First-principles data

* CaCeSi4 (space group P6/mmm): r2SCAN meta-GGA D<sub>calc</sub> 4.08 g/cm³, energy relative to competing phases 80 meV/atom, atomisation energy per atom 4.59 eV per atom, Fermi-level density of states 0.74 per eV per atom
* LiMo3Te3I (space group P-1), no spin: r2SCAN+D4 D<sub>calc</sub> 6.83 g/cm³
* BaTa<sub>2</sub>S<sub>4</sub> (space group Pbcm, no. 57), treated as non-magnetic: r2SCAN+rVV10 D<sub>calc</sub> 6.80 g/cm³, atomisation energy per atom 6.08 eV per atom
* CsCl-type CaTl (space group Pm-3m, no. 221): r2SCAN meta-GGA D<sub>calc</sub> 7.08 g/cm³, energy relative to competing phases -66 meV/atom, atomisation energy per atom 2.61 eV per atom, Fermi-level density of states 0.45 per eV per atom
* tetragonal potassium azide: r2SCAN meta-GGA D<sub>calc</sub> 2.06 g/cm³, energy relative to competing phases -36 meV/atom, atomisation energy per atom 4.00 eV per atom [experiment: density = 2.04 g/cm³ (293 K)]
* Na<sub>2</sub>Pb<sub>5</sub>Sn (space group P4/mmm, no. 123): r2SCAN+rVV10 D<sub>calc</sub> 8.84 g/cm³, energy relative to competing phases 12 meV/atom, atomisation energy per atom 2.79 eV per atom, Fermi-level density of states 0.60 per eV per atom
* ScOCl (scandium oxychloride) (space group Pmmn, no. 59): r2SCAN meta-GGA D<sub>calc</sub> 2.78 g/cm³, energy relative to competing phases -42 meV/atom, atomisation energy per atom 5.99 eV per atom
* ScRh<sub>4</sub>Ir (space group C2/m, no. 12): DFT (PBEsol) D<sub>calc</sub> 12.63 g/cm³, Fermi-level density of states 0.88 per eV per atom
* LaInSiS<sub>4</sub> (space group P2<sub>1</sub>, no. 4): r2SCAN meta-GGA D<sub>calc</sub> 3.65 g/cm³, atomisation energy per atom 4.62 eV per atom
* Cs2KInCl6 (space group C2/m): r2SCAN meta-GGA D<sub>calc</sub> 3.18 g/cm³, energy relative to competing phases -5 meV/atom, atomisation energy per atom 3.24 eV per atom
* NaLiPbO<sub>3</sub> (space group C2/m, no. 12): DFT (PBEsol) D<sub>calc</sub> 6.46 g/cm³
* Na<sub>4</sub>AlGe (space group Amm2, no. 38): r2SCAN meta-GGA D<sub>calc</sub> 1.87 g/cm³, energy relative to competing phases 131 meV/atom, Fermi-level density of states 0.44 per eV per atom